Calculated properties

According to DFT (PBE), tetragonal WSi2 (I4/mmm) has a bulk modulus of 218 GPa. Measurements on WSi2 (I4/mmm) find a bulk modulus of 222 GPa. According to PET-OMat-S (machine-learned potential), Cs2IBr (Pmmm) (3 + 3 superlattice) has a bulk modulus of 11 GPa. According to MACE-MPA-0+D3(BJ) (machine-learned potential), wurtzite AlAs (P63mc) has a bulk modulus of 90 GPa. In the lab, AlAs (zincblende, F-43m) shows a bulk modulus of 77 GPa. According to SevenNet-l3i5 (machine-learned potential), Nb6InPt (Pm-3) (1 + 1 superlattice) has a bulk modulus of 173 GPa. According to MACE-MPA-0+D3(BJ) (machine-learned potential), Mg2CdZnSe2S2 (C2/m) (2 + 2 superlattice) has a bulk modulus of 74 GPa. According to DFT (PBE), In2AlGaO6 (R3) (1 + 1 superlattice) has a bulk modulus of 162 GPa. At the MACE-MPA-0 (machine-learned potential) level, AlInB2Sb4 (P-4m2) (1 + 1 superlattice) (remark: doubtful: it relaxed to a cell whose proportions differ from the given one's by over 8%) shows a bulk modulus of 62 GPa. At the PET-OMat-S (machine-learned potential) level, InGaAlAs3 (Pm) (1 + 1 superlattice) shows a bulk modulus of 57 GPa. At the r2SCAN meta-GGA level, Th2N2BrCl (P4mm) (1 + 1 superlattice) shows a bulk modulus of 64 GPa. According to GFN1-xTB (tight binding), AlGaAs2 (P3m1) (1 + 1 superlattice) has a bulk modulus of 61 GPa. According to MACE-MPA-0 (machine-learned potential), SrBaHfSnO6 (P4/mmm) (2 + 2 superlattice) has a bulk modulus of 146 GPa. At the MACE-MPA-0 (machine-learned potential) level, MnNi3Al2Zn2 (P4/mmm) (4 + 4 superlattice) shows a bulk modulus of 128 GPa.